DFT results

| Compound | System | Method | Remark | Result |
|---|---|---|---|---|
| gaseous NCO | name: the neutral radical of the isocyanato ligand | ωB97X-D3(BJ) | - | harmonic normal-mode frequency no. 1 of 4 counted from the lowest 532 cm⁻¹; harmonic normal-mode frequency no. 2 of 4 counted from the lowest 612 cm⁻¹; harmonic normal-mode frequency no. 3 of 4 counted from the lowest 1318 cm⁻¹; harmonic normal-mode frequency no. 4 of 4 counted from the lowest 2029 cm⁻¹ |
| gas-phase ion-pair dissociation e⁻ + LaCl3 → LaCl2⁺ + Cl⁻ + e⁻ | - | ωB97M-V//ωB97X-D3(BJ) | not checked against measurements | 0 K thermochemical limit for the reaction 7.66 eV |